First-principles data

We ran r²SCAN+rVV10 on amorphous Al46La30Hf24 oxynitride with 30% N (remark: a learned potential made the glass) and found that its mass per unit volume is 5.961 g/cc, its Young's modulus E is 119.854 GPa, its average number of nearest neighbors per cation is 5.280, its average bond length is 2.170 Å and its formation energy E_f is -2.872 eV/atom.

We ran a learned potential on amorphous Si–Mg–Ti–Sc–O–N (27.3 at.% Si, 5.3 at.% Mg, 3 at.% Ti, 2.3 at.% Sc, 47.8 at.% O and 14.3 at.% N) and found that its density (d) is 2.683 g/cc, its number density is 76.695 atoms/nm³ and its coordination number averaged over all cations is 4.249.

When amorphous Ti3Ca2 is calculated with DFT (r2SCAN) (remark: a learned potential made the glass; the alloy has partly unmixed), the volumetric mass density is 2.73 g/cc.

When amorphous GeAsSbSe (atomic ratio Ge:As:Sb:Se = 11:18:15:56) is calculated with r²SCAN+rVV10 (remark: a learned potential made the glass), the mass per unit volume is 4.682 g/cc, the Young's modulus E is 18.238 GPa, the mean coordination number is 2.557, the average bond length is 2.492 Å and the formation energy E_f is -0.134 eV/atom.

When amorphous Sn25.2Al6.6Ga3.1O65 is calculated with r²SCAN+rVV10 (remark: a learned potential made the glass), the mass per unit volume is 6.008 g/cc, the Young's modulus E is 131.747 GPa, the average number of nearest neighbors per cation is 5.531, the average bond length is 2.015 Å and the formation energy E_f is -2.006 eV/atom.

We ran r²SCAN+rVV10 on amorphous Si94B6 oxynitride with 82% N (remark: a learned potential made the glass) and found that its volumetric mass density is 2.93 g/cc.

We ran r²SCAN+rVV10 on amorphous Si23.7Ca14.5O61.8 (remark: a learned potential made the glass) and found that its volumetric mass density is 2.70 g/cc.

When amorphous Ga17.3Ge9.8W6.8O66 is calculated with r²SCAN+rVV10 (remark: a learned potential made the glass; the cells have voids), the volumetric mass density is 4.85 g/cc.

We ran r²SCAN+rVV10 on amorphous La27.6Ti5.8Y5.4O61.2 (remark: a learned potential made the glass) and found that its mass per unit volume is 5.788 g/cc, its Young's modulus E is 88.000 GPa, its average number of nearest neighbors per cation is 6.264, its average bond length is 2.374 Å and its formation energy E_f is -3.673 eV/atom.

We ran r²SCAN+rVV10 on amorphous In22.8Si9.8Mg6.7O60.6 (remark: a learned potential made the glass) and found that its mass per unit volume is 5.314 g/cc, its Young's modulus E is 109.828 GPa, its average number of nearest neighbors per cation is 5.142, its average bond length is 2.041 Å and its formation energy E_f is -2.295 eV/atom.

When amorphous Y13.1Hf11.7Zr10.7O64.5 is calculated with r²SCAN+rVV10 (remark: a learned potential made the glass), the mass per unit volume is 6.655 g/cc, the Young's modulus E is 133.486 GPa, the average number of nearest neighbors per cation is 6.435, the average bond length is 2.186 Å and the formation energy E_f is -3.763 eV/atom.

We ran a learned potential on amorphous Si–La–O–N (32 at.% Si, 4.4 at.% La, 49.6 at.% O and 14 at.% N) and found that its density (d) is 3.002 g/cc, its number density is 72.383 atoms/nm³ and its coordination number averaged over all cations is 4.319.

When amorphous Si–Ca–Y–O–N (30.4 at.% Si, 7.2 at.% Ca, 4.6 at.% Y, 23.7 at.% O and 34.1 at.% N) is calculated with r²SCAN+rVV10 (remark: a learned potential made the glass), the volumetric mass density is 3.18 g/cc.

We ran r²SCAN+rVV10 on amorphous Si–Y–Mg–Al–O–N (20.6 at.% Si, 8.3 at.% Y, 6.7 at.% Mg, 4 at.% Al, 48.3 at.% O and 12.1 at.% N) (remark: a learned potential made the glass) and found that its volumetric mass density is 3.44 g/cc.

When amorphous GeSbSe (atomic ratio Ge:Sb:Se = 35:21:44) is calculated with r²SCAN+rVV10 (remark: a learned potential made the glass), the mass per unit volume is 5.005 g/cc, the Young's modulus E is 27.501 GPa, the mean coordination number is 2.963, the average bond length is 2.554 Å and the formation energy E_f is -0.081 eV/atom.

We ran DFT (r2SCAN) on amorphous W60B20N20 (remark: a learned potential made the glass) and found that its volumetric mass density is 15.4 g/cc.